Crystal, Symmetry, Case, Functional, Remark, Result
Zn5Ge, #155, biaxially strained by +1.5% in the (0001) plane, DFT (PBE), doubtful, energy relative to the unstrained structure 3.168 meV atom⁻¹
TaTi3Si2Ge2, #47, biaxially strained by -4.5% in the (100) plane, DFT (PBEsol), "doubtful: the average over energy may be far from the value at the Fermi level itself, and can even change the other way", mean density of states in a window of roughly ±0.2 eV centred on EF 0.613 states/eV per atom